DFT results

- C8H10MnN12 (P-1): r2SCAN+rVV10 shifted to the HSE06 gap refractive index at 589 nm nearly parallel to a* 1.54, refractive index n for 589 nm light polarised at 34° to the c axis 1.81, refractive index at 589 nm for light polarized at 23° to b 2.26